Crystal  Space group  System  Method  Calculated band gap Eg [eV]
(010) Ga4Ir2Sr3 surface  C2/m  6.7-Å-thick slab  HSE06  0.00